Computed values

the aqueous equilibrium [InCl2(H2O)4]⁺ + Cl⁻ ⇌ [InCl3(H2O)3] + H2O by ωB97M-V/SMD//B3LYP-D4 with 12 explicit outer waters (remark: this method missed its lab check; the method's mean absolute error on like measurements is 1.8 log units) => log10 of the binding constant at 25 °C -4.1, standard Gibbs energy of reaction at 25 °C 23.6 kJ/mol
reaction [Zn(H2O)6]²⁺ + C2H3O2⁻ ⇌ [Zn(C2H3O2)(H2O)5]⁺ + H2O in aqueous solution, ligand, in any protonation state: acetate by ωB97M-V/SMD//B3LYP-D4 with 12 explicit outer waters (remark: this method missed its lab check; the method's mean absolute error on like measurements is 1.8 log units) => log10 of the binding constant at 25 °C 2.7, standard Gibbs energy of reaction at 25 °C -15.6 kJ/mol
the aqueous equilibrium [Cu(NH3)3(H2O)2]²⁺ + NH3 ⇌ [Cu(NH3)4(H2O)2]²⁺ by ωB97M-V/SMD//B3LYP-D4 with no outer waters (remark: this method missed its lab check; the method's mean absolute error on like measurements is 8.1 log units) => log10 of the binding constant at 25 °C 4.5, standard Gibbs energy of reaction at 25 °C -25.5 kJ/mol
reaction [Pb(H2O)6]²⁺ + C3H3N2⁻ ⇌ [Pb(C3H4N2)(OH)(H2O)2]⁺ + 3 H2O in aqueous solution, ligand, in any protonation state: imidazole by DLPNO-CCSD(T)/CBS//B3LYP-D4 plus ωB97M-V/SMD solvation with no outer waters (remark: the same calculation in ωB97M-V/SMD missed its lab check; the method's mean absolute error on like measurements is 9.5 log units) => log10 of the binding constant at 25 °C 15.6
displacement of H2O from [MoF5(H2O)]⁻ by F⁻ to form [MoF6]²⁻ in water by r2SCAN-D4/SMD//B3LYP-D4 with no outer waters (remark: the same calculation in ωB97M-V/SMD missed its lab check; the method's mean absolute error on like measurements is 8.8 log units) => log10 of the binding constant at 25 °C 14.9
aqueous binding of C2O4²⁻ to [Cu(H2O)6]²⁺ yielding [Cu(C2O4)(H2O)4] + 2 H2O, ligand, in any protonation state: oxalate by r2SCAN-D4/SMD//B3LYP-D4 with 12 explicit outer waters (remark: the same calculation in ωB97M-V/SMD missed its lab check; the method's mean absolute error on like measurements is 1.9 log units) => log10 of the binding constant at 25 °C 11.5
reaction [Bi(H2O)8]³⁺ + C2H6O7P2²⁻ ⇌ [Bi(C2H6O7P2)(H2O)6]⁺ + 2 H2O in aqueous solution, ligand, in any protonation state: 1-hydroxyethane-1,1-diphosphonate by r2SCAN-D4/SMD//B3LYP-D4 with no outer waters (remark: the same calculation in ωB97M-V/SMD missed its lab check; the method's mean absolute error on like measurements is 8.8 log units) => log10 of the binding constant at 25 °C 18.6
[In(H2O)6]3+ + C2H7NO = [In(C2H7NO)(H2O)4]3+ + 2 H2O (aqueous), ligand, in any protonation state: ethanolamine by r2SCAN-D4/SMD//B3LYP-D4 with no outer waters (remark: the same calculation in ωB97M-V/SMD missed its lab check; the method's mean absolute error on like measurements is 8.8 log units) => log10 of the binding constant at 25 °C 8.6
the aqueous equilibrium [Hg(H2O)6]²⁺ + C5H7O2⁻ ⇌ [Hg(C5H7O2)(H2O)2]⁺ + 4 H2O, ligand, in any protonation state: acetylacetonate by ωB97M-V/SMD//B3LYP-D4 with 12 explicit outer waters (remark: this method missed its lab check; the method's mean absolute error on like measurements is 1.8 log units) => log10 of the binding constant at 25 °C 10.5, standard Gibbs energy of reaction at 25 °C -60.0 kJ/mol
[Fe(C2H7NO)(H2O)5]³⁺(aq) + C2H7NO(aq) ⇌ [Fe(C2H8NO)2(OH)2(H2O)2]³⁺(aq) + H2O, ligand, in any protonation state: ethanolamine by PBE0-D3(BJ)/SMD//B3LYP-D4 with 12 explicit outer waters (remark: the same calculation in ωB97M-V/SMD missed its lab check; the method's mean absolute error on like measurements is 2.2 log units) => log10 of the binding constant at 25 °C 5.4
the aqueous equilibrium [Ga(H2O)6]³⁺ + C3H4N2 ⇌ [Ga(C3H4N2)(H2O)5]³⁺ + H2O, ligand, in any protonation state: imidazole by PBE0-D3(BJ)/SMD//B3LYP-D4 with 12 explicit outer waters (remark: the same calculation in ωB97M-V/SMD missed its lab check; the method's mean absolute error on like measurements is 2.2 log units) => log10 of the binding constant at 25 °C 4.7
reaction [Al(HO2)(H2O)5]²⁺ + HO2⁻ ⇌ [Al(HO2)2(H2O)4]⁺ + H2O in aqueous solution, ligand, in any protonation state: peroxide by PBE0-D3(BJ)/SMD//B3LYP-D4 with 12 explicit outer waters (remark: the same calculation in ωB97M-V/SMD missed its lab check; the method's mean absolute error on like measurements is 2.2 log units) => log10 of the binding constant at 25 °C 2.5
aqueous-phase complex formation step [TiF2(H2O)4]⁺ + F⁻ ⇄ [TiF3(H2O)3] + H2O by LC-ωPBE-D3(BJ)/SMD//B3LYP-D4 with no outer waters (remark: the same calculation in ωB97M-V/SMD missed its lab check; the method's mean absolute error on like measurements is 8.8 log units) => log10 of the binding constant at 25 °C 15.8
the aqueous equilibrium [In(H2O)6]³⁺ + SO3²⁻ ⇌ [In(SO3)(H2O)5]⁺ + H2O, ligand, in any protonation state: sulfite by ωB97M-V/C-PCM//B3LYP-D4 with no outer waters (remark: the same calculation in ωB97M-V/SMD missed its lab check) => log10 of the binding constant at 25 °C 38.9
reaction [CoCl(H2O)5]²⁺(aq) + Cl⁻(aq) ⇌ [CoCl2(H2O)4]⁺(aq) + H2O by LC-ωPBE-D3(BJ)/SMD//B3LYP-D4 with no outer waters (remark: the same calculation in ωB97M-V/SMD missed its lab check; the method's mean absolute error on like measurements is 8.8 log units; a closed shell was kept, though an open one is lower) => log10 of the binding constant at 25 °C 10.8
[Ga(H2O)6]³⁺(aq) + NH2OH(aq) ⇌ [Ga(NH2OH)(H2O)5]³⁺(aq) + H2O, ligand, in any protonation state: hydroxylamine by ωB97M-V/C-PCM//B3LYP-D4 with no outer waters (remark: the same calculation in ωB97M-V/SMD missed its lab check) => log10 of the binding constant at 25 °C 7.7
[In(H2O)6]³⁺(aq) + CH4N2S(aq) ⇌ [In(CH4N2S)(H2O)5]³⁺(aq) + H2O, ligand, in any protonation state: thiourea by r2SCAN-D4/SMD//B3LYP-D4 with 12 explicit outer waters (remark: the same calculation in ωB97M-V/SMD missed its lab check; the method's mean absolute error on like measurements is 1.9 log units; a structure keeps a stray imaginary mode) => log10 of the binding constant at 25 °C 0.7
reaction [Ga(H2O)6]³⁺ + C2O4²⁻ ⇌ [Ga(C2O4)(H2O)4]⁺ + 2 H2O in aqueous solution, ligand, in any protonation state: oxalate by PBE0-D3(BJ)/SMD//B3LYP-D4 with 12 explicit outer waters (remark: the same calculation in ωB97M-V/SMD missed its lab check; the method's mean absolute error on like measurements is 2.2 log units) => log10 of the binding constant at 25 °C 13.2
the aqueous equilibrium [Co(H2O)6]²⁺ + C3H6NO3⁻ ⇌ [Co(C3H6NO3)(H2O)4]⁺ + 2 H2O, ligand, in any protonation state: L-serinate by LC-ωPBE-D3(BJ)/SMD//B3LYP-D4 with no outer waters (remark: the same calculation in ωB97M-V/SMD missed its lab check; the method's mean absolute error on like measurements is 8.8 log units) => log10 of the binding constant at 25 °C 14.6
[Cr(H2O)6]³⁺(aq) + NH2OH(aq) ⇌ [Cr(NH2OH)(H2O)5]³⁺(aq) + H2O, ligand, in any protonation state: hydroxylamine by ωB97M-V/C-PCM//B3LYP-D4 with no outer waters (remark: the same calculation in ωB97M-V/SMD missed its lab check) => log10 of the binding constant at 25 °C 9.6
the aqueous equilibrium [Sr(H2O)9]²⁺ + NH3 ⇌ [Sr(NH3)(H2O)8]²⁺ + H2O by ωB97M-V/SMD//B3LYP-D4 with no outer waters (remark: this method missed its lab check; the method's mean absolute error on like measurements is 8.1 log units) => log10 of the binding constant at 25 °C -1.2, standard Gibbs energy of reaction at 25 °C 6.8 kJ/mol
reaction [Co(H2O)6]³⁺ + H3SiO4⁻ ⇌ [Co(H3SiO4)(H2O)5]²⁺ + H2O in aqueous solution, ligand, in any protonation state: silicate by ωB97M-V/C-PCM//B3LYP-D4 with no outer waters (remark: the same calculation in ωB97M-V/SMD missed its lab check) => log10 of the binding constant at 25 °C 34.3
reaction [Au(H2O)4]³⁺ + C3H2O4²⁻ ⇌ [Au(C3H3O4)(OH)(H2O)2]⁺ + H2O in aqueous solution, ligand, in any protonation state: malonate by ωB97M-V/SMD//B3LYP-D4 with 12 explicit outer waters plus a DLPNO-CCSD(T) correction found without them (remark: the same calculation in ωB97M-V/SMD missed its lab check; the method's mean absolute error on like measurements is 2.3 log units) => log10 of the binding constant at 25 °C 18.5
reaction [In(H2O)6]³⁺ + SO4²⁻ ⇌ [In(SO4)(H2O)5]⁺ + H2O in aqueous solution, ligand, in any protonation state: sulfate by r2SCAN-D4/SMD//B3LYP-D4 with 12 explicit outer waters (remark: the same calculation in ωB97M-V/SMD missed its lab check; the method's mean absolute error on like measurements is 1.9 log units) => log10 of the binding constant at 25 °C 7.6
reaction [Al(H2O)6]³⁺ + C5H7NO4²⁻ ⇌ [Al(C5H8NO4)(OH)(H2O)4]⁺ + H2O in aqueous solution, ligand, in any protonation state: L-glutamate by ωB97M-V/C-PCM//B3LYP-D4 with no outer waters (remark: the same calculation in ωB97M-V/SMD missed its lab check) => log10 of the binding constant at 25 °C 42.8
reaction [Ce(H2O)8]³⁺ + C2H4NO2⁻ ⇌ [Ce(C2H4NO2)(H2O)7]²⁺ + H2O in aqueous solution, ligand, in any protonation state: glycinate by r2SCAN-D4/SMD//B3LYP-D4 with 12 explicit outer waters (remark: the same calculation in ωB97M-V/SMD missed its lab check; the method's mean absolute error on like measurements is 1.9 log units; Ce's f orbital was held fixed, which can move it by several kJ/mol) => log10 of the binding constant at 25 °C 5.7
aqueous binding of C6H4O2²⁻ to [Ni(H2O)6]²⁺ yielding [Ni(C6H4O2)(H2O)4] + 2 H2O, ligand, in any protonation state: catecholate by PBE0-D3(BJ)/SMD//B3LYP-D4 with 12 explicit outer waters (remark: the same calculation in ωB97M-V/SMD missed its lab check; the method's mean absolute error on like measurements is 2.2 log units) => log10 of the binding constant at 25 °C 16.2
aqueous binding of C2O4²⁻ to [Hg(H2O)6]²⁺ yielding [Hg(C2O4)(H2O)3] + 3 H2O, ligand, in any protonation state: oxalate by PBE0-D3(BJ)/SMD//B3LYP-D4 with 12 explicit outer waters (remark: the same calculation in ωB97M-V/SMD missed its lab check; the method's mean absolute error on like measurements is 2.2 log units) => log10 of the binding constant at 25 °C 7.4
reaction [Cd(H2O)7]²⁺ + C3H3N2⁻ ⇌ [Cd(C3H4N2)(OH)(H2O)4]⁺ + 2 H2O in aqueous solution, ligand, in any protonation state: imidazole by LC-ωPBE-D3(BJ)/SMD//B3LYP-D4 with no outer waters (remark: the same calculation in ωB97M-V/SMD missed its lab check; the method's mean absolute error on like measurements is 8.8 log units) => log10 of the binding constant at 25 °C 14.8
reaction [Ru(H2O)6]³⁺ + C7H4O3²⁻ ⇌ [Ru(C7H4O3)(H2O)4]⁺ + 2 H2O in aqueous solution, ligand, in any protonation state: salicylate by ωB97M-V/SMD//B3LYP-D4 with no outer waters (remark: this method missed its lab check; the method's mean absolute error on like measurements is 8.1 log units) => log10 of the binding constant at 25 °C 39.0, standard Gibbs energy of reaction at 25 °C -222.7 kJ/mol
aqueous-phase complex formation step [ZrF3(H2O)5]⁺ + F⁻ ⇄ [ZrF4(H2O)4] + H2O by ωB97M-V/SMD//B3LYP-D4 with 12 explicit outer waters (remark: this method missed its lab check; the method's mean absolute error on like measurements is 1.8 log units) => log10 of the binding constant at 25 °C 6.8, standard Gibbs energy of reaction at 25 °C -38.9 kJ/mol
the aqueous equilibrium [TiF4(H2O)2] + F⁻ ⇌ [TiF5(H2O)]⁻ + H2O by LC-ωPBE-D3(BJ)/SMD//B3LYP-D4 with no outer waters (remark: the same calculation in ωB97M-V/SMD missed its lab check; the method's mean absolute error on like measurements is 8.8 log units) => log10 of the binding constant at 25 °C 18.3